DFT results

[HSE06 hybrid DFT] orthorhombic RuAs4 (C2221): theoretical band gap = 1.0 eV
[HSE06 hybrid DFT] trigonal caesium tellurite (Cs2TeO3) (P321): theoretical band gap = 4.8 eV